Computed values

Li substituting for C in a sheet of C (2.08% Li) was studied in HSE06 (remark: doubtful: the k-mesh, or the interpolation on it, may be too coarse), where its IP equals 4.9 eV.

Within r²SCAN, the (001) surface of HfTiO4 (C2/m) (6.5 Å film) is found to have an IP of 7.0 eV.

chalcopyrite cadmium germanium arsenide(110) (8.4 Å film) was studied in PBE+D3(BJ), where its IP equals 4.9 eV.

Within PBE+D3, a (0001) film of germanium(IV) nitride (about 8 Å thick, with P for the outermost N) is found to have an IP of 5.6 eV.

A sheet of BiInTe3 (C2/m) (2 layers) was studied in PBEsol+D3(BJ) (remark: doubtful: the cells may differ in a second way, such as a distortion that only some of them made, so their differences needn't come from the stated change), where its IP equals 5.2 eV.

The (001) surface of Sc4InN5 (I4/m) (4.5 Å film) was studied in GGA-PBEsol, where its IP equals 3.9 eV.

Within r2SCAN+D3(BJ), a sheet of In<sub>4</sub>Ga<sub>2</sub>TeSe<sub>5</sub> (Cm, monoclinic) (1 layer) is found to have an IP of 5.7 eV.

A (110) film of potassium fluoride (about 11 Å thick, with Ag for the outermost K) was studied in GGA-PBEsol, where its IP equals 6.3 eV.

Within HSE03, GeSiO<sub>4</sub>(010) (Cmmm, orthorhombic) (9.2 Å film) is found to have an IP of 8.6 eV.

Within WC, indium(III) antimonide(110) (13.7 Å film) is found to have an IP of 4.5 eV. When the (110) surface of InSb (F-43m) is measured, the ionisation energy is 4.77 eV (single crystal, (110) face, 300 K, p-type, 5e14 cm-3, photoelectric emission).

A sheet of CdI2-type hafnium diselenide (2 layers) was studied in LDA, where its IP equals 5.7 eV.

A (110) film of GaP (about 10 Å thick) was studied in PBE+D4, where its IP equals 5.3 eV.